hcp Sr, relaxed using the r2SCAN functional by HSE06 + Boltzmann transport with a constant mean free path (remark: the same calculation in r2SCAN missed its lab check) => apparent carrier density 1/(e·abs(⟨RH⟩)) at 295 K 0.528 ×10²² cm⁻³, Hall mobility per nm of mean free path at 295 K 4.24 cm² V⁻¹ s⁻¹
α-cristobalite SiO2(101) with 4.9 single silanols per nm², etch step (*CH2)SiF2(CH3) + HF(g) + NH3(g) → *CH3 + NH3(g) + SiF3(CH3)(g) (HF breaking the last Si-C back bond, with NH3 as the proton's relay), 1.63 nm² cell by HSE06-D3(BJ)//r²SCAN+rVV10 (remark: r2SCAN+rVV10 missed its lab check on barriers; a higher saddle may lie on the way; the saddle covers only a later part of the step; the saddle covers only part of the step) => energy barrier for the back reaction from the adsorbed product complex 2.18 eV
gaseous Ge(NHMe)4, name: tetrakis(methylamino)germane by ωB97X-D3(BJ) => Hirshfeld partial charge on germanium 0.53 e, Hirshfeld charge on each methylamido ligand -0.13 e
gaseous SnH3(iPr), name: trihydrido(isopropyl)tin by binary-encounter-Bethe (BEB) theory on Hartree-Fock orbitals with an ωB97M-V threshold (remark: not checked against measurements) => peak electron-impact total ionization cross section (TICS) 13.3 Å², electron energy E_max at peak ionization cross section 67 eV
gaseous MoF2(NH2), name: amidodifluoromolybdenum by binary-encounter-Bethe (BEB) theory on Hartree-Fock orbitals with an ωB97M-V threshold (remark: not checked against measurements; Hartree-Fock's electronic state may differ from DFT's) => total electron ionization cross section at 10 eV 0.0771 Å², total electron ionization cross section at 12 eV 0.256 Å², total electron ionization cross section at 15 eV 0.842 Å², total electron ionization cross section at 20 eV 2.23 Å², total electron ionization cross section at 30 eV 4.84 Å², total electron ionization cross section at 50 eV 7.32 Å²
amorphous InGaZnO_x (In/Ga/Zn molar ratio 2/1/2), In atom (neighbours O at 2.07, 2.10, 2.14, 2.16 and 2.24 Å; nearest metal In at 3.28 Å; 3.49 Å from the defect) at an O vacancy (charge +1; the missing O was bonded to 2 In, 1 Ga and 1 Zn; nearest metals Zn at 1.9 Å, In at 2.2 Å, Ga at 2.4 Å, In at 2.6 Å and Zn at 3.1 Å) by HSE06 on r²SCAN geometries (remark: a learned potential made the glass; it may ionize in a larger cell; this form is never the stable one in HSE06) => integrated s spin density within the atom's PAW sphere 0.004 electrons, on-site p spin magnetisation within the PAW radius 0.000 electrons, d component of the site-projected spin magnetisation (PAW sphere) 0.001 electrons
surface reaction NH3* + F* → NH2* + HF* on the Si-terminated (111) surface of C54 TiSi2 by harmonic transition-state theory on rev-vdW-DF2 (remark: this method missed its lab check on barriers) => log10 of the site-normalized forward rate constant in s⁻¹ at unit coverages, 200 °C 3.3, log10 of the site-normalized forward rate constant in s⁻¹ at unit coverages, 300 °C 4.9, log10 of the site-normalized forward rate constant in s⁻¹ at unit coverages, 400 °C 6.0, log10(k_rev/s⁻¹) at 300 °C, per site at unit coverages 10.6
Al self-adatom on fcc Al(210), non-reconstructed surface by RPBE + transition-state theory with r²SCAN vibrations (remark: the same calculation in r2SCAN missed its lab check; this ideal face wouldn't be stable in equilibrium) => decimal logarithm of the defect diffusivity in cm²/s for surface migration along [001] at 300 °C -6.4
monoclinic HfO2, chromium at the hafnium position (Cr_Hf), charge +2, spin 1, about C1 symmetry, nucleus: O with 3 Hf at 2.17 to 2.41 Å and 1 Cr at 2.18 Å, 2.18 Å from the atom with the most spin by HSE06 hybrid DFT (remark: a lower, rearranged state exists) => spin-up minus spin-down p occupation in the atom's PAW sphere 0.035 electrons
amorphous InGaZnO_x (In/Ga/Zn molar ratio 2/2/1), In atom (bonded to 5 O; 3.32 Å from the defect) at interstitial H (charge +1; as a hydroxyl; nearest metals Zn at 2.3 Å, In at 2.5 Å, Zn at 2.6 Å, In at 2.6 Å and In at 2.8 Å) by LAK on r²SCAN geometries (remark: such values missed their lab check, which had only other elements; a learned potential made the glass) => QCC C_Q for In-115 -173 MHz
adsorbed SiCH3 + adsorbed H → adsorbed CH4 + adsorbed Si over Ni(111) by optB88-vdW//rev-vdW-DF2 (remark: not checked against measurements) => energy of reaction with all species adsorbed separately 0.65 eV
amorphous InGaZnO_x (In/Ga/Zn molar ratio 2/3/1), H atom (neighbours Zn at 1.75 Å (which has 4 O), Ga at 2.19 Å (4 O); nearest O at 2.02 and 2.40 Å) at interstitial H (charge 0; as H on metal; nearest metals Zn at 1.8 Å, Ga at 2.2 Å, In at 2.5 Å, Ga at 3.2 Å and Ga at 3.4 Å) by r2SCAN meta-GGA (remark: a learned potential made the glass; the structure isn't a minimum in HSE06; this form is never the stable one in HSE06) => ¹H Fermi contact hyperfine coupling 767 MHz, ¹H hyperfine coupling tensor principal component (smallest in magnitude) 765 MHz, middle eigenvalue of the ¹H hyperfine matrix (ordered by magnitude) 767 MHz, principal value of A(¹H) with the largest magnitude 770 MHz
aqueous conversion of [Bi(H2PO4)(OH)(H2O)4]⁺ (pentagonal pyramidal, singlet, ligand bound by 1 phosphoryl O, protonated at phosphoryl O ×2) to [Bi(HPO4)(H2O)4]⁺ (octahedral, singlet, ligand bound by 2 phosphoryl O, protonated at phosphoryl O), balanced by liquid water; ligand, in any protonation state: phosphate by LC-ωPBE-D3(BJ)/SMD//B3LYP-D4 with no outer waters (remark: not checked against measurements) => ΔG⦵ at 25 °C 9.8 kJ mol⁻¹
gaseous IrO2Br2, name: dibromodioxoiridium by CCSD(T)//ωB97X-D3(BJ) (remark: not checked against measurements; a large triples correction) => IP_vert 9.24 eV
180° DW on (10-10) in wurtzite-type Al0.500Sc0.250Ga0.250N, inversion boundary IDB* with zigzag structure, one sample of random alloy disorder on 216 sites by PBEsol on r²SCAN+rVV10 geometries (remark: not checked against measurements) => wall energy 194 mJ/m², average domain wall migration barrier per unit area for a one-step advance of a flat wall 354 mJ/m²
Al4CoLa in Pmma, r²SCAN geometry, b < c < a setting by r²SCAN+SOC + Boltzmann transport with a constant mean free path (remark: the same calculation in r2SCAN missed its lab check; a component's sign depends on the scattering that is assumed) => weak-field ordinary Hall coefficient at 295 K with the magnetic field along the a axis -3.77 ×10⁻¹⁰ m³/C, low-field ordinary Hall constant at 295 K for a field applied along the b direction (positive if hole-like) 3.90 ×10⁻¹⁰ m³/C, normal Hall coefficient at 295 K in a weak magnetic field parallel to c (negative for n-type conduction) 8.67 ×10⁻¹⁰ m³/C, ordinary RH at 295 K (low-field limit, directional average, negative if electron-like) 2.93 ×10⁻¹⁰ m³/C